Calculated properties

LAK on r²SCAN geometries run on amorphous InGaZnO4 (cooled at 270 K/ps), O atom (bonded to 2 In, 1 Ga and 1 Zn; to 2 In and 1 Ga without the defect; 3.28 Å from the defect) at an O vacancy holding two H (charge +2; as one H on metal and a hydroxyl; the missing O was bonded to 3 Zn; nearest metals Zn at 1.8 Å, Zn at 2.2 Å, Zn at 2.5 Å, Zn at 3.2 Å and In at 3.7 Å) (remark: such values missed their lab check; a learned potential made the glass) finished: ¹⁷O C_Q = 2.86 MHz